{"formula": "As2CrSc", "sg": "R-3m", "xc": "mBEEF", "remark": "doubtful: it includes the strain energy of another functional's geometry", "ΔE_f [eV per atom]": -0.86}
{"formula": "AlAu2Ga3Ti2", "sg": "Fmmm", "xc": "MS0", "remark": "doubtful: it includes the strain energy of another functional's geometry", "ΔE_f [eV per atom]": -0.56}
{"formula": "AuAlSeS", "sg": "Cm", "xc": "SG4", "ΔE_f [eV per atom]": -0.56}
{"formula": "Cu2Pd6V", "sg": "C2/m", "xc": "HSE06", "remark": "doubtful: it includes the strain energy of another functional's geometry", "ΔE_f [eV per atom]": -0.20}
{"formula": "Ni2SbSn", "sg": "Pmmn", "xc": "PBEsol", "ΔE_f [eV per atom]": -0.33}
{"formula": "Ga2PdPtTi2", "sg": "P-6m2", "xc": "SCAN", "ΔE_f [eV per atom]": -0.90}
{"formula": "Na2Te2AsPO10", "sg": "P1", "xc": "r²SCAN", "ΔE_f [eV per atom]": -1.74}
{"formula": "AgCd2CuTi8", "sg": "Pmm2", "xc": "PBEsol", "ΔE_f [eV per atom]": -0.07}
{"formula": "Al2MoTa2W3", "sg": "Pm", "xc": "r²SCAN", "ΔE_f [eV per atom]": -0.18}
{"formula": "CHfN2Zr2", "sg": "I4/mmm", "xc": "LDA", "remark": "doubtful: it includes the strain energy of another functional's geometry", "ΔE_f [eV per atom]": -1.81}
{"formula": "Cr5Ti3", "sg": "Im-3m", "xc": "MACE-MPA-0 (machine-learned potential)", "ΔE_f [eV per atom]": 0.10}
{"formula": "MgS4Y8", "sg": "I4/m", "xc": "HSE06", "remark": "doubtful: it includes the strain energy of another functional's geometry", "ΔE_f [eV per atom]": -1.36}